Computed values

According to rev-vdW-DF2, RhCl₃* → RhCl₂* + Cl* on Rh(111) precovered with 9.9 Si/nm² (lateral cell area: 1.01 nm²) has a Rh-Cl distance in the transition state (breaking bond) of 3.46 Å, a magnitude of the transition state's imaginary frequency (rigid slab) of 87 cm-1, a net Bader charge on the adsorbate in the transition state of -2.61 e and a zero-point correction to the forward barrier of -0.01 eV.